[PW6B95-D3(BJ)//ωB97X-D3(BJ)] gas-phase protolysis MoH2Cp2 + CH3OH → MoH2(CH3O)Cp + CpH (remark: the same calculation in ωB97M-V missed its lab check on transition metals' reaction enthalpies): reaction enthalpy at 298 K = 149.5 kJ/mol
[PBE0-D3(BJ)//ωB97X-D3(BJ)] gas-phase abstraction Ir(EtCp)(cod) + OH → Ir(cyclo[C(CHCH3)CHCHCHCH])(cod) + H2O, cod: 1,5-cyclooctadiene (remark: the same calculation in ωB97M-V missed its lab check on transition metals' reaction enthalpies): reaction enthalpy at 298 K = -121.0 kJ/mol
[CCSD(T)//ωB97X-D3(BJ)] gas-phase addition pathway from MoOF4 + N2H4 to Mo(NH2NH)(OH)F4 (remark: not checked against measurements): reaction enthalpy at 298 K = 0.3 kJ/mol
[r2SCAN+rVV10//PBE0-D3(BJ)] gas-phase reaction WH2Cp2 → WHCp2 + H (remark: not checked against measurements): reaction enthalpy at 298 K = 303.9 kJ/mol
[ωB97M(2)//PBE0-D3(BJ)] gas-phase reaction Pb(NEt2)4 → PbH(NEt2)3 + EtN=CHMe (remark: not checked against measurements): reaction enthalpy at 298 K = 60.4 kJ/mol
[PBE0-D3(BJ)//ωB97X-D3(BJ)] gas-phase abstraction NbH3Cp2 + OH → NbH2Cp2 + H2O (remark: the same calculation in ωB97M-V missed its lab check on transition metals' reaction enthalpies): reaction enthalpy at 298 K = -231.3 kJ/mol
[CCSD(T)//ωB97X-D3(BJ)] gas-phase reaction Si(CH3)3(N(CH3)2) + SiH3NHSiH3 → Si(CH3)3(N(SiH3)2) + HN(CH3)2, second reactant: a molecular model of an imide bridge; surface modeled: silicon nitride (remark: not checked against measurements): reaction enthalpy at 298 K = -17.8 kJ/mol
[PW6B95-D3(BJ)//ωB97X-D3(BJ)] gas-phase reaction MoOF4 + N2H4 → MoO(NH2NH)F3 + HF (remark: the same calculation in ωB97M-V missed its lab check on transition metals' reaction enthalpies): reaction enthalpy at 298 K = -15.9 kJ/mol